Calculated properties

SiH4/fluorinated β-Ga2O3(010) (F_t 2.9 nm⁻², F_br 8.7 nm⁻²), non-dissociative adsorption, θ = 0.73 nm⁻² by r²SCAN+rVV10 (remark: not checked against measurements; the surface is metastable, as it has a lower form) → adsorption energy (negative if bound) -0.64 eV
bare Cu(111), reaction HfCp(NMe2)3 → Hf(C5H5)(NMe2)2* + NMe2* (HfCp(NMe2)3 = (cyclopentadienyl)tris(dimethylamido)hafnium) at a full inhibitor layer of HCOOH (bound by HCOOH → CHO2* + ½ H2; 6.7 per nm²), 1.48 nm² cell, gas at 10 Pa by transition-state theory on optB88-vdW//r²SCAN+rVV10 (remark: not checked against measurements; a lower path may exist; a surface atom is drawn up, over an unknown barrier; from a constrained structure, not a true saddle; the inhibitors move aside, over an unknown barrier; with estimated vibrations) → log10 of the rate constant of the reaction from the adsorbed state in s⁻¹ (250 °C) -8.3
baddeleyite-type HfO2, Ta_i center, M_tot = 1 μ_B at q = +4, M_tot = 0 μ_B at q = +3 by r²SCAN (remark: the spin is unsure; such energies were too low in their lab check) → vertical emission energy if radiative (electron capture at charge +4) 1.51 eV, vertical photoionization energy (electron release from charge +3) 2.98 eV
gas-phase ligand-exchange reaction HfI4 + BH3 → HfHI3 + BH2I by r²SCAN-D4//ωB97X-D3(BJ) (remark: not checked against measurements) → reaction enthalpy at 298 K 114.0 kJ/mol
CO on the clean Ti-terminated TiN(111) surface, non-dissociative adsorption, θ = 1.08 nm⁻² by rev-vdW-DF2 → shortest bond from adsorbate C to surface Ti 1.99 Å
amorphous multicomponent oxide with In, Ga and Zn cations in a mole ratio of 1:3:6, O atom (of a hydroxyl; neighbours Ga at 1.90 Å (which has 4 O), Zn at 2.08 Å (4 O), Zn at 2.18 Å (4 O); H at 1.005 Å; 1.01 Å from the defect) at interstitial H (charge -1; as a hydroxyl; nearest metals Ga at 2.3 Å, Zn at 2.4 Å, Zn at 2.7 Å, Zn at 2.8 Å and In at 3.0 Å) by HSE06 ΔSCF on r²SCAN geometries (remark: a learned potential made the glass; metals trap two of the electrons, and in HSE06 such forms are almost never as stable as charge +1; without the cell's charged background, about 0.2 eV higher per unit of positive charge) → core-level O 1s binding-energy shift (relative to its element's mean in the defect-free film) 2.07 eV
MgO, Va_Mg center, charge -1, spin 1/2, about C4v symmetry, nucleus: O with 6 Mg at 2.08 to 2.15 Å, 2.93 Å from the atom with the most spin, mean of 4 alike by DD-PBE0 on HSE06 geometries (remark: HSE06, which gave the structure, may spread the hole too far) → isotropic ¹⁷O hyperfine coupling a -2.53 MHz, axial ¹⁷O hyperfine coupling b (A∥ = a + 2b) -4.17 MHz, quadrupole coupling eQVzz/h of ¹⁷O -0.64 MHz, net spin on the atom (in its Voronoi cell) 0.022 electrons
amorphous SiO2 surface model (OH coverage = 4.1 nm⁻²), band of the bend of OH bonded to Si (mixed with the Si-O stretch of OH bonded to Si; motion of the slab's own bonds; the higher in wavenumber of 2 such; one mode per cell) at the reacting site before the step O-H* + Si2Cl6 → O-Si(SiCl3)Cl2* + HCl (SiCl3 = trichlorosilyl), 1.5 nm² surface cell by r²SCAN+rVV10 (remark: one small patch, and a learned potential made the glass; less sure, as it couples to atoms that were held) → share of the named motion in the band 61 %
V_O in amorphous In-Ga-Zn-O (In:Ga:Zn = 3:1:2 at. ratio), averaged over sites by DD-PBE0 (remark: a learned potential made the glass; not checked against measurements; leaves out sites that trap nothing, so probably too deep for the whole film; some of its traps are shallow in r2SCAN, and may ionise in a larger cell) → transition level below conduction band (+2/0) 0.00 eV, transition level below conduction band (+2/0, after any downhill hop at each charge) -0.15 eV, transition level below conduction band (+2/0, with both charges kept at one site) 0.17 eV
Si(100)-(2×1), with one Cl on each dimer atom, (dimethylamino)trimethylsilane adsorbed, 1.18 nm² cell, gas at 10 Pa by transition-state theory on rev-vdW-DF2//r²SCAN+rVV10 (remark: not checked against measurements) → log10 of the equilibrium fractional coverage by the intact molecule, ignoring reactions (250 °C) -9.4
a-InZnO (In:Zn = 1:3), O atom (neighbours Zn at 1.97 Å (which has 4 O), Zn at 2.00 Å (4 O), Zn at 2.05 Å (4 O), Zn at 2.16 Å (4 O); 1.97 Å from the defect) at an O vacancy (charge +2; the missing O was bonded to 2 In and 2 Zn; nearest metals Zn at 1.8 Å, Zn at 2.4 Å, In at 2.6 Å, Zn at 2.6 Å and In at 2.7 Å) by HSE06 on r²SCAN geometries (remark: such values missed their lab check; a learned potential made the glass) → quadrupole coupling C_Q of ¹⁷O -4.06 MHz, field-gradient asymmetry η 0.46
amorphous Ga-Zn oxide (Ga:Zn = 2:1), O atom (bonded to 2 Ga and 1 Zn; 3.00 Å from the defect) at interstitial H (charge -1; as a hydroxyl; nearest metals Ga at 2.5 Å, Ga at 2.5 Å, Zn at 2.6 Å, Zn at 2.7 Å and Ga at 3.1 Å) by r²SCAN (remark: such values missed their lab check; a learned potential made the glass; metals trap two of the electrons, and in HSE06 such forms are almost never as stable as charge +1; includes a lasting rearrangement of the glass) → quadrupole coupling C_Q of ¹⁷O 4.93 MHz, field-gradient asymmetry η 0.54
AlN, (Ge_Al–Va_N) defect complex, q = 0 by r²SCAN (remark: such values missed their lab check) → initial-state N 1s binding-energy shift from the perfect crystal (mean over 3 atoms 2.5 Å from the defect's centre) 0.27 eV, initial-state N 1s binding-energy shift from the perfect crystal (mean over 6 atoms 3.2 Å from the defect's centre) 0.21 eV
Ta [Im-3m], interstitial C, in the lowest form on its migration path by PBEsol (remark: this method missed its lab check) → relaxation volume 8.0 Å³
ClF3 on the 2×1 reconstructed Ge(100) surface terminated by one Cl per dimer atom, non-dissociative adsorption, θ = 0.78 nm⁻² by HSE06-D3//r²SCAN+rVV10 (remark: not checked against measurements; at best metastable, as a reacted form is lower in r2SCAN+rVV10) → adsorption energy (negative if bound) -0.27 eV
noncrystalline Al2O3 having OH at an areal density of 7.2 per nm², plus the surface species produced by Ru(dmbd)(CO)3 → Ru(dmbd)(CO)2* + CO, reaction Ru(dmbd)(CO)2* + H2 → RuH(CO)2(dmbd·H)*, A = 1.11 nm², P = 10 Pa by transition-state theory on ωB97M-V//r²SCAN+rVV10 (remark: not checked against measurements; a higher saddle may lie on the way; an unconfirmed saddle; from a constrained structure, not a true saddle; one patch of a glass that a learned potential made; the product can fall back, so it assumes a further step that takes 1 s; the slab has a lower form) → log10 of the net rate per site in s⁻¹, ignoring competing reactions (150 °C) -11.8, log10 of the net rate per site in s⁻¹, ignoring competing reactions (250 °C) -11.4, log10 of the net rate per site in s⁻¹, ignoring competing reactions (350 °C) -11.2, log10 of the net rate per site in s⁻¹, ignoring competing reactions (450 °C) -11.0
the reaction BH2Cl* → BHCl* + H* on Mo(321) by rev-vdW-DF2 (remark: this method missed its lab check; further bonds break past the saddle) → activation barrier from the adsorbed reactant 0.24 eV, energy of the transition state relative to the gas-phase reactant -2.43 eV
gaseous BHI2, 10 Pa in 100 Pa of N2 by unimolecular rate theory on PBE0-D3(BJ) (remark: the same calculation in ωB97M-V missed its lab check on main-group rates) → log10 of the total one-step unimolecular decomposition rate in s⁻¹ (100 °C) -34.8, log10 of the total one-step unimolecular decomposition rate in s⁻¹ (200 °C) -25.0, log10 of the total one-step unimolecular decomposition rate in s⁻¹ (300 °C) -18.6, log10 of the total one-step unimolecular decomposition rate in s⁻¹ (400 °C) -14.2
C15 Mo2Zr [Fd-3m] by RPBE + Boltzmann transport (remark: the same calculation in r2SCAN missed its lab check) → electron mean free path at 295 K, as ρλ over the phonon-limited resistivity 8.93 nm, current-weighted electron mean free path at 295 K 9.74 nm
amorphous InGaZnO4 of low density (5.53 g/cm³), Ga atom (with a share of the trapped electrons; neighbours O at 1.87, 1.92 and 1.93 Å; nearest metal Zn at 2.34 Å; 3.14 Å from the defect) at interstitial H (charge -1; as a hydroxyl; nearest metals In at 2.5 Å, Ga at 2.6 Å, In at 2.8 Å, In at 2.8 Å and Zn at 2.9 Å) by r²SCAN (remark: a learned potential made the glass; it may ionize in a larger cell; metals trap two of the electrons, and in HSE06 such forms are almost never as stable as charge +1) → gain of s electrons in the atom's sphere (relative to the same atom without the defect) 0.12
a-Al2Y, rapidly cooled from the liquid state by PBEsol (remark: a learned potential made the glass) → typical distance from Y to the nearest Y 3.48 Å, typical distance from Y to the nearest Al 2.96 Å, typical distance from Al to the nearest Al 2.63 Å
ScNiSn [P-62m], r2SCAN structure by PBEsol + Boltzmann transport with a constant relaxation time (remark: the same calculation in r2SCAN missed its lab check on Hall coefficients for a constant mean free path; so anisotropic that a polycrystal's value can lie far from the mean) → ordinary weak-field Hall coefficient at 295 K (negative if electron-like) (field along a) 1.96 ×10⁻¹⁰ m³/C, ordinary weak-field Hall coefficient at 295 K (negative if electron-like) (field along c) 18.0 ×10⁻¹⁰ m³/C, ordinary weak-field Hall coefficient at 295 K (negative if electron-like) (averaged over directions) 7.30 ×10⁻¹⁰ m³/C
GaN, Ge_N center, charge +2, spin 3/2, about C3v symmetry, nucleus: Ga with 3 N at 1.90 Å and 1 Ge at 2.41 Å, 2.41 Å from the atom with the most spin by HSE06 (remark: the isotropic part lacks core polarization) → principal ⁶⁹Ga hyperfine value (smallest in size) -29.4 MHz, principal ⁶⁹Ga hyperfine value (middle in size) -75.2 MHz, principal ⁶⁹Ga hyperfine value (largest in size) -75.2 MHz
ZrSi2 [Cmcm], Zr on Si's site, site of multiplicity 4 and symmetry m2m, lowest such form found by RPBE + dilute-defect thermodynamics (remark: not checked against measurements) → effective (Arrhenius) formation energy at 300 °C (stoichiometric crystal) 3.77 eV, effective (Arrhenius) formation energy at 300 °C (0.2 at.% excess Si) 5.31 eV, effective (Arrhenius) formation energy at 300 °C (0.2 at.% excess Zr) 0.72 eV
pristine Ru(0001), reaction Ru(tmm)(CO)3 → Ru(tmm)(CO)2* + CO* (Ru(tmm)(CO)3 = tricarbonyl(trimethylenemethane)ruthenium) at a full inhibitor layer of benzaldehyde (bound by benzaldehyde → C7H5O* + ½ H2; 2.5 per nm²), less one molecule per cell,, surface cell area 1.57 nm² by r²SCAN+rVV10 (remark: the inhibitors move aside, over an unknown barrier) → reacting Ru-C distance at the transition state (shorter of two) 2.18 Å, reacting Ru-C distance at the transition state (longer of two) 2.91 Å, reacting Ru-Ru distance at the transition state 2.89 Å
interstitial O in amorphous In-Ga-Zn oxide (In:Ga:Zn = 1:1:4), at a site where it rests at charge 0 as a peroxide ion, with O bonded to Zn at 1.94 Å, Zn at 2.02 Å, Zn at 2.26 Å, and O bonded to In at 2.11 Å, In at 2.19 Å, Fermi level at the conduction band minimum, against ½O2 by HISS (remark: a learned potential made the glass; not checked against measurements, and a related check on crystals missed; one site in one model) → formation energy (charge 0) 0.37 eV, formation energy (charge -2) -1.77 eV
Sr-doped polar orthorhombic ZrO2 (Pca2₁) with Sr on 3.12% of cation sites and charge-compensating vacancies on 1.56% of O sites, (111) layer biaxially strained by +2%, one Zr31SrO63 quasirandom cell, no configurational averaging by LDA (remark: not checked against measurements) → lattice constant a 5.262 Å, lattice constant b 5.063 Å, lattice constant c 5.085 Å
the reaction Ta(CH3OH)N* → TaN* + CH3OH* on N-terminated ε-TaN(10-11) by optB88-vdW//rev-vdW-DF2 (remark: the same calculation in rev-vdW-DF2 missed its lab check; the barrier may be far too high, as the path may not begin at the reactant's lowest pose) → activation barrier from the adsorbed reactant 1.17 eV
gas-phase dissociative ionization e⁻ + Li(dmae) → Li⁺ + dmae + 2 e⁻, dmae: 2-dimethylaminoethoxo by CCSD(T)//ωB97X-D3(BJ) (remark: not checked against measurements) → thermochemical threshold energy at 0 K 9.77 eV
Al(C2H5)2Cl adsorbate on RuAl(100), Al-terminated by rev-vdW-DF2 (remark: this method missed its lab check) → adsorption energy (negative if bound) -1.95 eV, formation energy (against Al(s), CH4(g), HCl(g) and H2(g)) -0.22 eV
polar orthorhombic ZrO2 (space group 29) with a cation-site Ce fraction of 6.25%, biaxially strained (0%) (001) film, one Zr30Ce2O64 special quasi-random supercell, monodomain state, direction 1 the long axis and direction 3 the polar axis, with P measured from fluorite by r²SCAN+rVV10 (remark: not checked against measurements) → piezoelectric constant d33,f of a clamped film (along its normal) -4.84 pm/V
HfZrO4 [Pc], vacancy of Zr next to interstitial H, an ordered alloy, in its lowest form at each charge by r²SCAN (remark: not checked against measurements) → lowest principal value of the elastic dipole (positive if it expands the crystal) (charge -1, Fermi level at the valence band top) -3.2 eV, middle principal value of the elastic dipole (positive if it expands the crystal) (charge -1, Fermi level at the valence band top) 6.8 eV, highest principal value of the elastic dipole (positive if it expands the crystal) (charge -1, Fermi level at the valence band top) 14.8 eV